Relaxed structures from a DFT study of interstitial Zn near the interface of amorphous Al2O3 on amorphous InGaZn4O7

They can include metastable forms and reference structures, such as a clean host or a free molecule. Learned potentials proposed many of the starting structures, and made any amorphous part.

A periodic cell (Al52Ga11In11O155Zn45, charge +2), relaxed in HSE06:
274
Lattice="11 0 0 0 11 0 0 0 25.5228" pbc="T T T"
Zn 0.556 1.278 0.014
O 2.288 0.417 0.092
Al 3.727 1.41 0.129
O 5.845 4.199 0.139
O 8.653 7.784 0.086
Zn 3.918 4.517 0.21
Al 10.755 4.635 0.32
Zn 2.34 6.989 0.327
Zn 10.607 8.001 0.375
Zn 5.157 8.64 0.352
Ga 6.713 0.537 0.51
In 7.571 5.794 0.629
O 7.153 9.796 0.581
O 3.291 8.891 0.787
Zn 8.704 2.284 1.392
O 6.054 7.233 1.372
O 3.088 5.686 1.463
O 10.513 1.558 1.73
O 4.132 1.929 1.761
O 0.931 7.662 2.046
O 6.969 1.348 2.128
O 7.882 3.924 2.095
O 10.959 4.524 2.084
In 7.821 8.442 2.076
In 5.885 3.2 2.381
O 8.61 6.535 2.445
Zn 4.558 6.582 2.429
Zn 1.423 5.756 2.562
Zn 2.453 8.937 2.615
Zn 10.755 10.928 2.751
O 9.608 9.347 2.924
O 1.741 10.72 3.05
Ga 3.13 1.003 3.057
Zn 0.379 2.822 3.093
O 4.952 4.887 3.303
Zn 10.616 7.75 3.541
In 8.988 4.86 3.632
O 3.855 7.948 3.644
O 7.024 9.56 3.618
O 2.226 2.484 3.762
O 4.449 0.043 3.87
Zn 6.365 0.619 3.873
O 5.63 2.535 4.407
O 2.01 5.509 4.436
Zn 5.367 8.946 4.468
O 10.265 3.427 4.637
In 3.463 3.9 4.61
Ga 8.692 9.992 4.576
O 10.305 0.169 4.742
Zn 5.799 5.733 4.86
O 10.026 6.351 4.945
O 0.998 8.43 4.871
Zn 2.673 7.344 5.101
Zn 1.099 10.387 5.087
O 7.635 5.059 5.293
O 7.709 0.378 5.379
O 6.361 7.391 5.584
In 0.418 4.855 5.701
Zn 4.274 0.469 5.763
O 8.962 8.625 5.789
Zn 9.407 1.509 5.937
Ga 8.138 6.881 5.918
O 4.651 4.659 6.073
O 2.412 0.226 6.24
In 6.464 3.243 6.207
O 5.102 9.75 6.212
In 10.792 7.967 6.571
O 1.797 3.583 6.662
O 3.247 7.745 6.888
Zn 6.651 10.791 6.929
Zn 1.473 1.664 7.016
O 5.391 1.45 7.086
O 8.171 2.448 7.14
Zn 5.314 8.142 7.256
O 0.543 6.164 7.405
Zn 2.733 9.594 7.505
O 10.665 1.454 7.595
O 0.747 9.411 7.606
O 8.703 6.885 7.742
Zn 4.641 5.118 7.965
O 6.203 4.029 8.207
Zn 2.293 6.811 8.257
Zn 9.625 2.853 8.525
Ga 1.917 3.837 8.511
O 6.729 9.623 8.468
Zn 4.168 1.185 8.579
O 5.553 6.75 8.554
Zn 10.984 10.821 8.643
Zn 6.876 2.32 8.8
Zn 7.248 5.626 8.85
O 2.498 2.125 8.912
Zn 10.173 5.718 8.9
O 3.788 10.313 8.999
O 3.068 5.114 9.111
In 8.297 8.483 9.141
O 0.332 3.997 9.392
O 8.721 4.46 9.352
O 9.45 10.11 9.707
O 2.355 7.727 9.904
O 5.558 1.399 9.999
O 8.468 2.014 10.04
Zn 5.644 10.237 10.079
O 10.39 7.067 10.284
O 1.116 10.948 10.262
O 7.471 7.093 10.436
Zn 5.457 7.313 10.398
Ga 8.502 0.363 10.814
In 2.789 9.627 10.766
In 2.03 1.683 10.961
Ga 1.033 7.248 11.039
Ga 8.309 3.627 11.075
Zn 3.403 5.108 11.176
Zn 0.287 4.389 11.323
O 4.703 8.876 11.293
Ga 5.252 2.463 11.437
O 6.491 3.845 11.373
Zn 10.717 9.947 11.377
O 7.085 10.436 11.378
O 3.556 3.175 11.563
Zn 8.928 6.92 11.738
O 9.491 4.843 11.854
O 4.863 6.146 11.924
O 1.626 5.732 12.02
O 1.119 8.786 12.047
O 3.206 0.335 12.074
O 9.737 0.403 12.162
O 0.609 2.643 12.177
O 9.321 8.645 12.641
Zn 6.413 5.322 12.711
O 8.306 2.531 12.855
Zn 4.669 7.835 12.984
Zn 7.677 9.586 12.983
Ga 10.048 1.915 13.168
O 5.313 1.74 13.302
Al 3.892 0.537 13.644
O 7.939 6.227 13.576
Zn 10.942 8.524 13.648
Zn 9.528 5.142 13.783
Al 1.862 6.07 13.918
O 2.929 7.501 13.856
Zn 1.407 2.81 13.984
Ga 6.991 2.442 14.115
Zn 4.293 3.382 14.11
O 0.05 6.586 14.085
O 6.285 8.33 14.128
O 2.645 4.397 14.176
O 6.195 4.154 14.31
O 10.335 3.566 14.442
O 0.092 1.174 14.475
O 4.154 9.966 14.478
O 7.161 10.685 14.536
O 2.889 1.487 14.749
Al 7.52 7.275 14.941
O 1.149 9.514 14.91
Al 2.797 8.823 14.992
Al 5.815 9.752 15.259
Al 0.202 10.856 15.54
O 7.741 1.884 15.721
O 1.611 6.007 15.817
O 9.082 7.615 15.811
Al 10.927 6.64 15.915
Al 8.034 0.154 15.963
O 4.224 5.618 16.024
O 9.595 10.297 16.026
O 4.75 3.17 16.054
Al 2.69 4.595 16.072
Al 5.854 4.769 16.053
O 1.408 3.236 16.169
Al 10.627 3.534 16.17
O 6.625 6.439 16.18
Al 2.189 1.663 16.385
O 5.434 0.15 16.571
O 10.09 5.217 16.566
O 3.122 8.322 16.631
O 6.714 9.012 16.693
O 0.922 0.596 16.962
O 7.424 4.2 16.967
Al 9.588 8.809 17.034
Al 4.956 1.8 17.107
O 0.176 7.996 17.091
Al 7.847 2.5 17.448
O 9.709 2.675 17.403
Al 3.624 6.372 17.533
Al 8.646 5.287 17.599
O 3.317 1.513 17.684
Al 6.479 7.441 17.743
O 7.769 0.278 17.76
Al 1.765 8.417 17.775
O 2.896 4.662 17.857
Al 6.125 10.297 18.022
O 6.143 2.449 18.219
O 5.156 6.391 18.444
O 7.923 6.645 18.461
O 2.486 7.097 18.667
O 9.449 9.479 18.692
O 1.609 9.917 18.686
Al 1.018 0.674 18.817
O 0.982 2.536 18.903
O 5.888 8.771 18.929
Al 8.781 0.198 19.244
Al 10.086 2.984 19.245
Al 2.273 3.761 19.201
O 9.346 4.675 19.169
O 5.325 0.164 19.397
O 8.324 2.244 19.383
Zn 3.686 1.09 19.585
O 10.434 0.74 19.775
Al 6.707 2.986 19.815
O 3.538 2.944 20.141
O 6.717 4.743 20.128
O 1.269 4.967 20.124
Al 8.317 5.782 20.149
Al 5.329 5.869 20.13
Al 10.117 8.653 20.117
O 0.749 8.039 20.151
Al 2.058 6.604 20.31
Al 1.834 9.464 20.425
O 2.115 0.312 20.54
Al 5.097 8.7 20.501
O 9.118 7.345 20.551
O 7.73 10.745 20.586
O 3.718 5.663 20.759
O 3.322 8.533 20.831
Al 6.116 0.395 21.017
O 5.879 2.18 21.127
O 10.55 3.012 21.056
O 5.938 7.228 21.123
Al 10.62 1.327 21.594
Al 0.734 4.177 21.587
O 9.961 9.724 21.561
O 5.317 9.948 21.704
Al 4.127 2.797 21.815
O 8.576 5.574 22.021
O 1.927 6.64 22.134
O 1.443 9.53 22.241
Al 8.435 10.464 22.239
O 2.221 3.529 22.328
Al 9.044 7.263 22.288
Al 2.336 0.241 22.414
O 9.084 1.202 22.389
O 3.873 1.171 22.523
Al 3.496 5.6 22.587
Al 2.872 8.288 22.713
O 4.783 4.222 22.784
O 7.733 8.261 22.829
O 6.787 0.39 22.937
O 0.789 0.98 22.867
O 10.924 4.901 22.995
Al 6.047 7.464 22.993
O 4.268 7.162 23.089
O 10.495 7.635 23.197
O 7.625 3.469 23.317
Al 9.108 4.564 23.328
Al 10.787 9.461 23.268
Al 5.112 10.575 23.427
Al 7.85 1.73 23.497
Al 0.863 6.485 23.626
O 3.361 9.959 23.581
Al 6.178 4.408 23.879
O 9.086 10.046 23.873
O 6.655 6.084 24.002
Al 1.966 3.602 24.072
O 5.901 8.972 24.13
O 2.548 5.291 24.167
O 1.968 7.937 24.248
Al 7.826 8.997 24.565
O 3.314 2.882 24.881
O 0.411 9.713 25
O 5.125 0.506 25.06
O 0.576 3.231 25.093
O 9.143 4.728 25.102
Al 2.234 9.675 25.055
O 8.016 1.551 25.214
O 0.397 6.202 25.367

A periodic cell (Al52Ga11In11O155Zn45, charge +1, net moment 1 μB), relaxed in HSE06:
274
Lattice="11 0 0 0 11 0 0 0 25.5228" pbc="T T T"
Zn 0.55 1.289 0.034
O 2.281 0.428 0.062
Al 3.723 1.414 0.125
O 5.851 4.225 0.097
O 8.645 7.781 0.075
Zn 3.932 4.517 0.224
Al 10.745 4.633 0.318
Zn 2.312 7.005 0.352
Zn 10.592 7.996 0.385
Zn 5.151 8.634 0.357
Ga 6.7 0.535 0.513
In 7.547 5.767 0.636
O 7.145 9.792 0.584
O 3.287 8.903 0.782
Zn 8.688 2.277 1.396
O 6.041 7.226 1.367
O 3.082 5.685 1.455
O 10.496 1.548 1.719
O 4.131 1.925 1.755
O 0.938 7.654 2.034
O 6.965 1.337 2.13
O 7.853 3.916 2.087
O 10.949 4.513 2.079
In 7.816 8.428 2.083
In 5.869 3.182 2.432
O 8.593 6.515 2.425
Zn 4.555 6.564 2.442
Zn 1.421 5.733 2.571
Zn 2.462 8.933 2.622
Zn 10.752 10.92 2.748
O 9.611 9.329 2.926
O 1.744 10.716 3.031
Ga 3.132 1.003 3.062
Zn 0.366 2.809 3.102
O 4.928 4.871 3.327
Zn 10.633 7.743 3.544
In 8.971 4.847 3.63
O 3.859 7.943 3.647
O 7.035 9.552 3.629
O 2.214 2.473 3.762
O 4.456 0.031 3.859
Zn 6.386 0.6 3.88
O 5.647 2.499 4.435
O 1.983 5.515 4.451
Zn 5.365 8.949 4.473
O 10.239 3.401 4.645
Ga 8.711 9.985 4.592
O 10.32 0.165 4.735
In 3.419 3.899 4.669
Zn 5.791 5.737 4.871
O 9.996 6.363 4.942
O 1.011 8.44 4.867
Zn 2.675 7.334 5.107
Zn 1.125 10.403 5.065
O 7.624 5.048 5.293
O 7.73 0.377 5.384
O 6.377 7.395 5.584
In 0.387 4.85 5.719
Zn 4.304 0.5 5.75
O 8.97 8.645 5.839
Zn 9.426 1.544 5.907
Ga 8.159 6.878 5.915
O 4.664 4.659 6.092
O 2.437 0.233 6.227
In 6.481 3.255 6.214
O 5.103 9.761 6.218
In 10.82 7.993 6.576
O 1.827 3.586 6.654
O 3.267 7.741 6.889
Zn 6.668 10.792 6.928
Zn 1.483 1.667 6.997
O 5.416 1.451 7.106
O 8.185 2.448 7.146
Zn 5.33 8.137 7.248
O 0.549 6.181 7.415
Zn 2.776 9.604 7.48
O 10.683 1.454 7.589
O 0.792 9.408 7.636
O 8.683 6.855 7.753
Zn 4.651 5.117 7.98
O 6.213 4.025 8.23
Zn 2.304 6.82 8.262
Zn 9.638 2.858 8.514
Ga 1.93 3.838 8.508
O 6.737 9.629 8.474
Zn 4.176 1.186 8.576
O 5.558 6.754 8.563
Zn 10.999 10.825 8.636
Zn 6.886 2.3 8.787
Zn 7.26 5.625 8.838
O 2.517 2.133 8.932
Zn 10.183 5.72 8.89
O 3.803 10.315 9.005
O 3.077 5.112 9.131
In 8.304 8.477 9.119
O 0.345 3.993 9.394
O 8.734 4.461 9.363
O 9.462 10.101 9.709
O 2.383 7.712 9.926
O 5.564 1.397 10.005
O 8.481 2.01 10.042
Zn 5.652 10.237 10.079
O 10.407 7.054 10.295
O 1.123 10.949 10.27
O 7.48 7.104 10.445
Zn 5.468 7.317 10.403
Ga 8.511 0.356 10.806
In 2.796 9.626 10.757
In 2.039 1.686 10.966
Ga 1.048 7.24 11.048
Ga 8.319 3.627 11.066
Zn 3.411 5.109 11.174
Zn 0.294 4.389 11.316
O 4.71 8.878 11.303
Ga 5.266 2.457 11.439
O 6.505 3.836 11.393
Zn 10.727 9.941 11.368
O 7.086 10.451 11.388
O 3.579 3.179 11.623
Zn 8.939 6.916 11.729
O 9.5 4.837 11.863
O 4.871 6.143 11.935
O 1.633 5.725 12.038
O 3.21 0.332 12.077
O 1.123 8.781 12.054
O 9.738 0.386 12.167
O 0.612 2.639 12.183
Zn 6.424 5.32 12.711
O 9.321 8.629 12.659
O 8.317 2.527 12.864
Zn 4.669 7.832 12.982
Zn 7.686 9.587 12.976
Ga 10.053 1.905 13.161
O 5.322 1.724 13.314
Al 3.893 0.533 13.645
O 7.943 6.215 13.586
Zn 10.949 8.517 13.649
Zn 9.538 5.139 13.784
Al 1.87 6.061 13.93
O 2.932 7.496 13.868
Zn 1.404 2.812 13.987
Ga 6.995 2.433 14.109
Zn 4.293 3.387 14.057
O 0.061 6.582 14.104
O 6.289 8.328 14.128
O 2.645 4.392 14.185
O 6.188 4.143 14.317
O 0.083 1.171 14.482
O 10.348 3.569 14.452
O 4.154 9.961 14.482
O 7.166 10.685 14.535
O 2.877 1.469 14.748
Al 7.523 7.274 14.937
O 1.151 9.511 14.919
Al 2.799 8.821 14.997
Al 5.818 9.751 15.249
Al 0.197 10.851 15.541
O 7.731 1.883 15.726
O 1.627 5.991 15.836
O 9.075 7.61 15.82
Al 10.945 6.627 15.927
Al 8.03 0.154 15.964
O 4.683 3.19 16.047
Al 5.845 4.778 16.045
O 4.227 5.634 16.018
O 9.59 10.293 16.03
Al 2.725 4.567 16.074
O 1.412 3.229 16.178
Al 10.633 3.532 16.178
O 6.625 6.442 16.178
Al 2.182 1.652 16.38
O 5.429 0.163 16.562
O 10.092 5.215 16.578
O 3.118 8.318 16.639
O 6.704 9.02 16.691
O 0.91 0.595 16.965
O 7.414 4.203 16.964
Al 9.584 8.804 17.034
Al 4.936 1.813 17.091
O 0.173 7.994 17.092
Al 7.838 2.503 17.447
O 9.701 2.676 17.404
Al 3.606 6.385 17.517
Al 8.636 5.292 17.595
O 3.307 1.501 17.683
Al 6.468 7.447 17.737
O 7.76 0.279 17.759
Al 1.757 8.419 17.778
O 2.906 4.662 17.862
Al 6.114 10.307 18.016
O 6.125 2.456 18.204
O 5.139 6.406 18.436
O 7.91 6.648 18.46
O 2.469 7.092 18.664
O 9.441 9.477 18.689
O 1.602 9.92 18.682
Al 1.01 0.679 18.818
O 0.972 2.54 18.904
O 5.878 8.781 18.921
Al 8.769 0.192 19.242
Al 10.072 2.984 19.244
Al 2.266 3.765 19.197
O 9.333 4.678 19.167
O 5.319 0.169 19.396
O 8.304 2.25 19.376
Zn 3.678 1.091 19.585
O 10.419 0.745 19.765
Al 6.686 2.989 19.806
O 3.529 2.946 20.136
O 6.701 4.747 20.118
O 1.258 4.964 20.126
Al 8.305 5.787 20.147
Al 5.315 5.875 20.118
O 0.739 8.042 20.142
Al 10.109 8.657 20.119
Al 2.047 6.603 20.307
Al 1.825 9.466 20.422
O 2.101 0.316 20.533
O 9.107 7.351 20.547
Al 5.087 8.705 20.491
O 7.718 10.739 20.582
O 3.706 5.668 20.751
O 3.314 8.54 20.817
Al 6.108 0.396 21.02
O 5.867 2.182 21.122
O 10.534 3.006 21.054
O 5.932 7.233 21.107
Al 10.598 1.317 21.59
Al 0.723 4.166 21.587
O 9.957 9.733 21.556
O 5.308 9.945 21.7
Al 4.104 2.802 21.814
O 8.569 5.58 22.011
O 1.921 6.652 22.125
O 1.438 9.527 22.234
Al 8.417 10.448 22.24
O 2.204 3.504 22.325
Al 9.034 7.269 22.286
Al 2.323 0.241 22.413
O 9.062 1.196 22.379
O 3.859 1.172 22.512
Al 3.493 5.616 22.581
Al 2.862 8.293 22.71
O 4.771 4.231 22.764
O 7.73 8.296 22.803
O 6.772 0.391 22.928
O 0.766 0.96 22.855
O 10.914 4.905 22.982
Al 6.044 7.481 22.977
O 4.265 7.176 23.072
O 10.491 7.639 23.186
O 7.618 3.471 23.293
Al 9.1 4.568 23.32
Al 10.78 9.467 23.271
Al 5.104 10.57 23.428
Al 7.835 1.732 23.491
Al 0.863 6.485 23.625
O 3.353 9.959 23.573
Al 6.175 4.426 23.849
O 9.081 10.051 23.876
O 6.662 6.099 23.956
Al 1.968 3.608 24.072
O 2.534 5.297 24.143
O 5.897 8.973 24.127
O 1.968 7.933 24.247
Al 7.821 9 24.57
O 3.323 2.892 24.875
O 0.407 9.705 24.997
O 5.115 0.504 25.053
O 0.576 3.236 25.084
O 9.134 4.722 25.091
Al 2.227 9.678 25.053
O 7.995 1.552 25.206
O 0.384 6.199 25.358

A periodic cell (Al52Ga11In11O155Zn44), relaxed in r2SCAN:
273
Lattice="11 0 0 0 11 0 0 0 25.5228" pbc="T T T"
Al 3.713 1.406 0.138
O 8.638 7.806 0.08
O 2.29 0.397 0.157
O 5.825 4.154 0.15
Zn 3.903 4.509 0.208
Al 10.734 4.634 0.327
Zn 2.388 6.928 0.293
Zn 5.154 8.689 0.286
Ga 6.73 0.571 0.45
Zn 10.602 8.005 0.393
O 7.122 9.81 0.546
In 7.558 5.814 0.591
O 3.312 8.875 0.818
O 6.038 7.256 1.34
Zn 8.74 2.283 1.379
O 3.075 5.661 1.495
O 10.534 1.548 1.672
O 4.132 1.923 1.774
In 7.806 8.465 2.05
O 6.978 1.343 2.105
O 7.891 3.922 2.07
O 10.918 4.527 2.11
O 0.914 7.658 2.073
In 5.88 3.2 2.327
Zn 4.564 6.594 2.405
O 8.616 6.56 2.46
Zn 1.397 5.762 2.565
Zn 2.446 8.905 2.616
Zn 10.758 10.924 2.675
O 9.604 9.358 2.913
Ga 3.108 0.975 3.031
Zn 0.368 2.776 3.046
O 1.727 10.683 3.054
O 4.968 4.898 3.287
Zn 10.582 7.735 3.535
In 8.999 4.845 3.605
O 7.01 9.567 3.62
O 3.852 7.926 3.657
Zn 6.349 0.608 3.83
O 2.197 2.451 3.757
O 4.436 0.01 3.855
O 5.58 2.524 4.389
O 2.002 5.485 4.433
Zn 5.348 8.948 4.459
O 10.25 3.365 4.641
In 3.479 3.864 4.584
Ga 8.698 10.015 4.565
O 10.306 0.185 4.719
Zn 5.784 5.76 4.833
O 0.986 8.409 4.875
O 10.013 6.333 4.961
Zn 1.089 10.376 5.046
Zn 2.661 7.31 5.096
O 7.619 5.045 5.27
O 7.698 0.409 5.356
O 6.362 7.394 5.591
Zn 4.285 0.485 5.741
In 0.412 4.815 5.702
O 8.954 8.636 5.782
Zn 9.432 1.572 5.879
Ga 8.145 6.871 5.899
O 4.654 4.669 6.061
O 2.416 0.201 6.206
In 6.469 3.251 6.178
O 5.092 9.75 6.21
In 10.786 7.952 6.584
O 1.81 3.554 6.655
O 3.258 7.718 6.876
Zn 6.667 10.784 6.904
Zn 1.475 1.628 7.002
O 5.401 1.446 7.08
O 8.191 2.468 7.125
Zn 5.329 8.149 7.27
O 0.55 6.135 7.417
Zn 2.749 9.576 7.454
O 10.661 1.452 7.584
O 0.766 9.393 7.624
O 8.718 6.858 7.729
Zn 4.635 5.108 7.952
O 6.204 4.021 8.206
Zn 2.307 6.78 8.245
O 6.731 9.601 8.437
Zn 9.633 2.852 8.531
Ga 1.929 3.807 8.513
Zn 4.173 1.161 8.573
O 5.557 6.737 8.553
Zn 10.983 10.818 8.627
Zn 6.875 2.299 8.773
Zn 7.253 5.61 8.841
O 2.483 2.069 8.863
Zn 10.192 5.692 8.909
O 3.801 10.277 8.957
O 3.078 5.092 9.11
In 8.307 8.459 9.143
O 0.34 3.966 9.409
O 8.722 4.457 9.379
O 9.459 10.095 9.691
O 2.352 7.676 9.9
O 5.576 1.373 9.983
O 8.459 2.016 10.027
Zn 5.638 10.198 10.061
O 10.381 7.048 10.29
O 1.087 10.918 10.256
O 7.478 7.059 10.435
Zn 5.471 7.243 10.421
In 2.782 9.585 10.722
Ga 8.487 0.349 10.772
In 1.995 1.67 10.941
Ga 8.278 3.627 11.105
Ga 1.033 7.209 11.057
Zn 3.42 5.086 11.21
O 4.714 8.829 11.259
O 7.091 10.385 11.35
Ga 5.214 2.435 11.428
O 3.521 3.146 11.437
O 6.45 3.835 11.419
Zn 0.283 4.38 11.357
Zn 10.714 9.924 11.412
Zn 8.906 6.868 11.758
O 3.274 0.303 11.932
O 9.48 4.843 11.897
O 1.648 5.7 12.031
O 4.889 6.113 11.982
O 9.689 0.366 12.148
O 1.118 8.756 12.052
O 0.567 2.622 12.172
O 9.326 8.569 12.693
O 8.251 2.504 12.828
Zn 6.353 5.207 12.863
Zn 4.759 7.868 12.993
Zn 7.726 9.628 12.991
Ga 9.995 1.918 13.147
O 5.268 1.689 13.288
Al 3.839 0.466 13.557
O 7.893 6.159 13.649
Zn 10.96 8.453 13.697
Zn 9.56 5.182 13.856
O 3.024 7.455 13.856
Zn 1.367 2.755 14.021
Al 2.004 5.989 13.971
Ga 6.976 2.266 14.128
O 6.384 8.436 14.088
O 2.701 4.309 14.155
O 0.185 6.528 14.188
Zn 4.283 3.195 14.325
O 4.199 9.922 14.386
O 10.948 1.15 14.453
O 10.305 3.575 14.466
O 6.127 3.972 14.511
O 7.205 10.824 14.53
O 2.683 1.271 14.573
O 1.204 9.489 14.846
Al 7.582 7.363 14.935
Al 2.848 8.806 14.964
Al 5.832 9.866 15.264
Al 0.312 10.873 15.506
O 7.833 1.953 15.719
O 9.118 7.637 15.815
Al 8.204 0.238 15.932
O 1.875 5.966 15.886
Al 0.204 6.575 16.017
O 9.69 10.285 15.997
O 1.393 3.165 16.137
Al 6.075 4.924 16.101
O 4.367 5.375 16.11
O 6.601 6.598 16.147
O 3.943 2.741 16.221
Al 10.654 3.484 16.204
Al 2.83 4.344 16.172
Al 2.421 1.664 16.364
O 5.311 0.166 16.552
O 3.188 8.332 16.61
O 10.275 5.225 16.653
O 6.72 9.064 16.669
O 1.045 0.589 16.884
O 7.591 4.338 16.904
Al 9.692 8.811 17.007
O 0.305 8.027 17.089
Al 7.824 2.598 17.439
O 9.69 2.681 17.418
Al 3.572 6.341 17.483
O 7.794 0.303 17.683
Al 4.749 1.575 17.701
Al 8.819 5.338 17.666
Al 6.483 7.516 17.757
Al 1.885 8.531 17.822
O 2.859 4.705 17.92
Al 6.157 10.329 17.926
O 3.047 1.314 18.017
O 6.035 2.767 18.04
O 5.139 6.469 18.416
O 7.946 6.677 18.445
O 2.519 7.155 18.684
O 9.455 9.463 18.661
Al 1.437 0.839 18.754
O 1.75 9.989 18.784
O 0.968 2.642 18.926
O 5.853 8.877 18.936
O 5.43 0.468 19.086
Al 8.792 0.196 19.168
O 9.38 4.683 19.237
O 8.167 2.353 19.314
Al 10.093 2.857 19.282
Al 2.292 3.79 19.267
O 10.325 0.91 19.647
Al 6.573 3.091 19.739
O 3.647 3.117 20.113
O 6.672 4.832 20.131
Al 5.279 5.941 20.107
Al 10.086 8.673 20.117
O 1.257 5.034 20.167
Al 8.304 5.782 20.164
O 0.723 8.092 20.181
Al 2.036 6.661 20.325
Al 5.026 8.76 20.498
Al 1.723 9.57 20.523
O 7.713 10.784 20.517
O 9.088 7.369 20.579
Al 6.069 0.485 20.737
O 1.587 0.448 20.791
O 3.692 5.789 20.783
O 3.263 8.644 20.904
O 5.891 2.212 21.109
O 10.579 2.964 21.117
O 5.883 7.309 21.126
Al 10.798 1.208 21.51
O 9.985 9.816 21.516
Al 0.702 4.188 21.583
O 5.273 10.132 21.555
Al 4.149 2.759 21.72
O 8.551 5.558 22.029
O 1.907 6.686 22.174
Al 8.434 10.572 22.177
O 2.175 3.537 22.34
Al 9.038 7.233 22.312
O 9.178 1.221 22.359
O 1.404 9.52 22.359
Al 2.287 0.279 22.533
O 3.838 1.192 22.568
Al 3.475 5.597 22.588
O 4.756 4.208 22.775
Al 2.85 8.304 22.753
O 7.715 8.177 22.87
O 6.847 0.396 22.97
O 10.903 4.947 22.995
Al 6.017 7.455 23.001
O 4.243 7.16 23.137
O 0.736 0.949 23.171
O 10.473 7.668 23.216
O 7.619 3.46 23.317
Al 9.114 4.531 23.31
Al 10.761 9.498 23.297
Al 5.104 10.698 23.33
Al 7.923 1.73 23.466
Al 0.828 6.508 23.636
O 3.369 9.976 23.612
O 9.067 10.048 23.824
Al 6.149 4.37 23.865
O 6.598 6.058 24.029
Al 1.947 3.601 24.077
O 5.873 9.026 24.055
O 2.548 5.293 24.199
O 1.954 7.95 24.308
Al 7.801 9.016 24.517
O 3.282 2.88 24.909
O 5.132 0.565 25.031
O 0.553 3.251 25.1
O 9.128 4.736 25.092
O 0.382 9.718 25.063
Al 2.232 9.671 25.1
Zn 0.503 1.194 25.249
O 8.085 1.56 25.202
O 0.38 6.208 25.389
